Within r²SCAN, N on P's site next to O on P's site in zinc-blende InP (space group F-43m) (charge -1, C1 but nearly Cs symmetry, local vibrational mode: the 3rd highest of 5) is found to have a harmonic wavenumber shift Δν on substituting ¹⁸O for ¹⁶O at the defect's oxygen site of -23.2 1/cm.
Within r²SCAN, a defect pair of Si at the Hf position and Si at the Hf position in ferroelectric orthorhombic hafnium oxide (charge -2, C1 symmetry, local vibrational mode: the 2nd highest of 7) (remark: its lab check passed, but had no case like this) is found to have a vibrational isotope shift Δν in the harmonic approximation with both Si atoms of the complex changed from ²⁸Si to ³⁰Si of -7.5 1/cm and a harmonic isotopic shift on replacing ¹⁶O with ¹⁸O at a site 1.64 Å from the defect's Si of -13.3 1/cm.
A defect pair of interstitial H and N at the S position in 2H-tungsten disulfide (2H polytype, at the measured lattice, charge 0, C3v symmetry, local vibrational mode: the 3rd highest of 4) was studied in r²SCAN, where its H→D isotope shift of the defect's harmonic vibrational frequency equals -19.6 1/cm, its harmonic isotopic frequency ratio ω_H/ωD (D substituted for the H atom of the defect) equals 1.032 and its Δω_harm (¹⁴N → ¹⁵N at the defect N) equals -18.4 1/cm.
Within r²SCAN, Ta on Mo's site next to interstitial H in 2H-MoS2 (space group P63/mmc) (2H polytype, at the measured lattice, charge 0, C2v symmetry, local vibrational mode: the 2nd highest of 4) is found to have a H→D isotope shift of the defect's harmonic vibrational frequency of -444.7 1/cm and a harmonic isotopic frequency ratio ω_H/ωD (D substituted for the H atom of the defect) of 1.409.